Formula	Symmetry	Functional	Magnitude of the Cr spin magnetic moment with spin-orbit coupling [μ_B]
CsCrOsO6	P312	DFT-r2SCAN	1.97